DFT results

* TaNb5As2P4 (space group Imm2), -3% biaxial strain in the (001) plane: vdW-DF3-opt2 calculated electronic band gap 0.00 eV
* Mg₆HfO₈ (space group Fm-3m): GGA-PBEsol heat of formation -2.82 eV per atom